| Formula | System | Theory | Remark | Result |
|---|---|---|---|---|
| a-In–Ga–Zn–O with cation ratio In:Ga:Zn = 1:4:1 | O atom (bonded to 2 In and 1 Ga; 2.61 Å from the defect) at an O vacancy holding two H (charge +2; as one H on metal and a hydroxyl; the missing O was bonded to 3 Ga; nearest metals Ga at 1.5 Å, Zn at 2.9 Å, Ga at 3.0 Å, Ga at 3.0 Å and Ga at 3.0 Å) | LAK on r2SCAN geometries | such values missed their lab check; a learned potential made the glass; includes a lasting rearrangement of the glass | ¹⁷O quadrupolar coupling constant C_Q 5.16 MHz |
| non-crystalline In-Ga oxide of metal composition In:Ga = 1:2 | O atom (bonded to 3 In and 1 Ga; 3.27 Å from the defect) at an O vacancy (charge +2; the missing O was bonded to 1 In and 2 Ga; nearest metals In at 2.4 Å, Ga at 2.5 Å, Ga at 2.6 Å, Ga at 2.8 Å and Ga at 3.2 Å) | r2SCAN meta-GGA | such values missed their lab check; a learned potential made the glass; includes a lasting rearrangement of the glass | ¹⁷O quadrupolar coupling constant C_Q -1.27 MHz; asymmetry parameter η of the electric field gradient tensor 0.24 |
| non-crystalline In-Ga oxide of metal composition In:Ga = 2:1 | O atom (bonded to 3 In and 1 Ga; 3.35 Å from the defect) at an O vacancy (charge +2; the missing O was bonded to 4 In; nearest metals In at 2.1 Å, In at 2.2 Å, In at 2.4 Å, In at 2.7 Å and In at 3.2 Å) | HSE06 on r2SCAN geometries | such values missed their lab check; a learned potential made the glass | ¹⁷O quadrupolar coupling constant C_Q 1.89 MHz |